According to r2SCAN+U, Ba3Cr(BO3)3 [R-3] has an elastic stiffness constant C<sub>15</sub> of 11.3 GPa.
According to r2SCAN+rVV10, SrIn4S7 [Pmmn] has an energy separation ΔE to the next valence band of 0.00 eV.
According to DFT (r2SCAN), ordered ScMg<sub>0.25</sub>Zn<sub>0.75</sub> [P4/mmm] has an ε<sub>2</sub>^inter(3 eV) of 9.2 and an ε<sub>2</sub>^inter(5 eV) of 8.2.
At the r2SCAN+U level, TlW(PO4)2 [P-1] shows a m<sub>h</sub>* (23° from b*) of 2.9 mₑ, a hole effective mass m<sub>h</sub>* at 4° from [100] of 10 mₑ and a hole eff. mass (5° from ab-plane normal) of 43 mₑ.
According to r2SCAN+U, Ba2MgPuO6 [Fm-3m] has a magnitude of the Mg quadrupole coupling constant of 0.069 MHz, a highest NQR transition frequency for Mg of 0.021 MHz, a V<sub>zz</sub>(O) of 3.37 ×10²¹ V/m², an electric field gradient asymmetry η at the oxygen nucleus of 0.52, a magnitude of the O quadrupole coupling constant of 2.09 MHz and a highest NQR transition frequency for O of 0.597 MHz.
At the r2SCAN+rVV10 level, the cesium rubidium tin antimonide Cs<sub>2</sub>RbSnSb<sub>2</sub> [Ibam] shows a d<sub>NN</sub>(Sn–Sb) of 3.01 Å, a d<sub>NN</sub>(Rb–Sb) of 3.61 Å and a d<sub>NN</sub>(Cs–Sb) of 3.82 Å.
According to DFT (r2SCAN), the Sr-Ca-La compound Sr<sub>8</sub>Ca<sub>2</sub>La [C2/m] has a density of states at the Fermi level of 0.95 per eV per atom.
According to DFT (r2SCAN), the Ta-Nb-V compound TaNb<sub>6</sub>V [Cmmm] has a d<sub>NN</sub>(Nb–V) of 2.82 Å, a Nb–Nb nearest-neighbor distance of 2.83 Å and a d<sub>NN</sub>(Ta–Nb) of 2.85 Å.
According to DFT (r2SCAN), SrZnAl3 [I4mm] (remark: metallic, and in good metals electrons carry most of the heat) has a K/G of 1.24, a longitudinal speed of sound of 5.88 km s⁻¹, a shear-wave speed c<sub>s</sub> of 3.67 km s⁻¹, a mean sound speed of 4.04 km s⁻¹, a Θ<sub>D</sub> of 436 K and a minimum lattice thermal conductivity κ<sub>min</sub> of 0.97 W/mK.
At the DFT (r2SCAN) level, KLuP<sub>2</sub>O<sub>7</sub> (potassium lutetium diphosphate) [P2<sub>1</sub>/c] shows a V<sub>zz</sub>(K) of -1.35 ×10²¹ V/m², an electric field gradient asymmetry η at the potassium nucleus of 0.74, a magnitude of the K quadrupole coupling constant of 1.96 MHz, a highest NQR transition frequency for K of 1.07 MHz, a V<sub>zz</sub>(Lu) of 9.04 ×10²¹ V/m² and an electric field gradient asymmetry η at the lutetium nucleus of 0.64.
According to r2SCAN with spin–orbit coupling, Na4Ra3Sb4 [Immm] has a magnitude of the valence-band spin splitting of 0.00 meV, a coefficient α of the SOC-induced valence-band spin splitting of 0.00 eV Å, a magnitude of the conduction-band spin splitting of 0.00 meV and a spin-splitting parameter α of the conduction band of 0.00 eV Å.
At the DFT (r2SCAN) level, TiCoOsAl [F-43m] shows an avg. Bader vol. (Ti) of 8.6 Å³, an avg. Bader vol. (Co) of 14.3 Å³, an avg. Bader vol. (Os) of 24.6 Å³ and an avg. Bader vol. (Al) of 5.1 Å³.
At the hybrid DFT (HSE06) level, the thallium calcium cobalt fluoride Tl<sub>2</sub>CaCoF<sub>6</sub> [R-3m] shows a computed E<sub>g</sub> (direct) of 4.22 eV and a computed band gap including spin-orbit coupling of 3.99 eV.
According to DFT (r2SCAN), the Ca-La-Sn compound Ca<sub>2</sub>LaSn [P4/mmm] has a density of states at the Fermi level of 0.54 per eV per atom.
According to r2SCAN with spin–orbit coupling, the Mo-Fe-Ir compound MoFeIr<sub>6</sub> [P4/mmm] has a MAE per unit volume of 2.40 MJ/m³ and an anisotropy energy E<sub>ani</sub> of 1.7 meV per magnetic atom.
According to hybrid DFT (HSE06), Tl3Cu2Br4Cl2 [I4/mmm] has a max. abs. magnetic moment per Cu atom (within atomic spheres) of 0.27 μ_B.
At the r2SCAN+rVV10 level, ordered SrAg<sub>2</sub>Sb<sub>1.5</sub>As<sub>0.5</sub> [P-4m2] shows a mean atoms-in-molecules (AIM) charge on Sr of 1.45 e, a mean atoms-in-molecules (AIM) charge on Ag of -0.23 e, a mean atoms-in-molecules (AIM) charge on Sb of -0.49 e and a mean atoms-in-molecules (AIM) charge on As of -0.54 e.
According to r2SCAN+rVV10, C<sub>5</sub>H<sub>10</sub>Br<sub>2</sub>O<sub>2</sub> [P2<sub>1</sub>/c] has a d<sub>NN</sub>(H–O) of 0.98 Å, a d<sub>NN</sub>(C–H) of 1.09 Å, a d<sub>NN</sub>(C–O) of 1.42 Å and a d<sub>NN</sub>(C–Br) of 1.97 Å.
According to r2SCAN+rVV10, Sb<sub>2</sub>Te<sub>3</sub> (antimony telluride) [C2/m] has an effective mass of electrons of 0.18 mₑ.
At the DFT (r2SCAN) level, the Hf-Ir-Ga compound Hf<sub>3</sub>IrGa<sub>3</sub> [Cmcm] shows an ε<sub>2</sub>^inter(3 eV) of 11 and an ε<sub>2</sub>^inter(5 eV) of 9.3.
According to DFT (r2SCAN), the Nb-Rh-In compound Nb<sub>2</sub>Rh<sub>3</sub>In<sub>2</sub> [R-3m] has a mean atoms-in-molecules (AIM) charge on Nb of 1.33 e, a mean atoms-in-molecules (AIM) charge on Rh of -1.07 e and a mean atoms-in-molecules (AIM) charge on In of 0.27 e.
According to r2SCAN+rVV10, La4BiAs3 [Pmmm] has a real part of the dielectric function at 633 nm of 7.9 and a dielectric loss factor ε″ at 633 nm wavelength of 8.4.
According to DFT (r2SCAN), the Ta-V-Ru compound Ta<sub>3</sub>V<sub>2</sub>Ru [P4/mmm] has an unscreened Drude plasma energy of 5.68 eV, a minimum unscreened plasma energy over polarizations of 4.10 eV, a lowest volume plasmon energy E<sub>p</sub> of 21.85 eV, a negative of the ratio of the real to the imaginary part of the permittivity at 633 nm of 0.02, a solar absorptivity of the opaque material of 38 % and a luminous transmittance of a 10 nm thick film of 20 %.
According to r2SCAN+rVV10 shifted to the HSE06 gap, C11H9F3N2O3 [P-1] has a static refractive index n(0) of 1.70, an ion-clamped dielectric constant of 2.89, a 589 nm refractive index of 1.75, a birefringence Δn at long wavelengths of 0.293, a Δn(589 nm) of 0.356 and an Abbe coefficient of 18.
According to r2SCAN+U+rVV10, ScCrO2Br2 [Pmm2] has an electron effective mass along a of 0.77 mₑ, an electron effective mass along c of 2.0 mₑ and an electron m* (∥ b) of 7.0 mₑ.
According to DFT (r2SCAN), ZrTiZn2 [P4/mmm] has a spectral reflectance R(λ) at 450 nm of 53 %, a spectral reflectance R(λ) at 550 nm of 54 %, a spectral reflectance R(λ) at 633 nm of 57 % and a spectral reflectance R(λ) at 650 nm of 57 %.
According to hybrid DFT (HSE06), LiMoSiO<sub>4</sub> [Cmcm] has a computed E<sub>g</sub> (direct) of 3.37 eV.
According to r2SCAN+U, the copper zinc ruthenium oxide CuZnRuO<sub>4</sub> [Imma] has an O 2p orbital occupancy per atom of 5.1 and a centroid of the occupied O 2p PDOS (E<sub>VBM</sub> = 0) of -4.71 eV.
At the DFT (r2SCAN) level, CeGdZn<sub>2</sub>As<sub>2</sub>O<sub>2</sub> [P4mm] shows an absolute difference between majority- and minority-spin VBM energies of 0.86 eV and an opposite-spin CBM relative to the overall CBM of 0.17 eV.
At the DFT (r2SCAN) level, ScMgPt6 [P4/mmm] shows a real part of the dielectric function at 633 nm of 5.1 and a dielectric loss factor ε″ at 633 nm wavelength of 21.
According to r2SCAN+rVV10, the palladium ruthenium telluride Pd<sub>2</sub>RuTe<sub>6</sub> [Pnnm] has a V<sub>zz</sub>(Pd) of -0.90 ×10²¹ V/m², an electric field gradient asymmetry η at the palladium nucleus of 0.36, a magnitude of the Pd quadrupole coupling constant of 14.3 MHz, a highest NQR transition frequency for Pd of 4.20 MHz, a V<sub>zz</sub>(Ru) of -4.00 ×10²¹ V/m² and an electric field gradient asymmetry η at the ruthenium nucleus of 0.10.
According to r2SCAN+rVV10, the scandium iridium bromide Sc<sub>12</sub>Ir<sub>3</sub>Br<sub>16</sub> [P-1] has a heat of formation of -1.6 eV atom⁻¹.